Computed values

strained cells' stresses (r2SCAN) predicts that Sc3InS6 (R3) has a longitudinal elastic constant c_l (input to AMSET) of 132 GPa.